Calculated properties

r²SCAN predicts that a Zn atom (neighbours O at 1.94, 1.99, 2.03 and 2.03 Å; nearest metal Ga at 3.02 Å; 2.9 Å from the defect) at an O vacancy (charge +2; the missing O was bonded to 3 In and 1 Ga; nearest metals Ga at 2.1 Å, In at 2.3 Å, In at 2.4 Å, In at 2.8 Å and Zn at 2.9 Å) in amorphous oxide with a metal composition of In:Ga:Zn = 3:2:1 (remark: not checked against measurements; a learned potential made the glass; includes a lasting rearrangement of the glass; without the cell's charged background, about 0.2 eV higher per unit of positive charge; with the core hole its sign may differ) has a Zn 1s binding energy shift in the initial-state approximation, relative to the Zn mean in the pristine film of -0.07 eV and a change in the atom's initial-state Zn 1s binding energy on introducing the defect of -0.59 eV.